* (11$\bar{2}$0) rhombohedral Cs$_{2}$BrCl surface in R$\bar{3}$m, rhombohedral, 7.5 Å film: DFT-PBEsol calculated band gap 3.77 eV
* (11$\bar{2}$0) hexagonal Hf-Zr compound HfZr surface in P$\bar{6}$m2, hexagonal, 9.7 Å film: DFT (LDA) (remark: doubtful: it includes the strain energy of another functional's geometry) surface energy 2.15 J/m2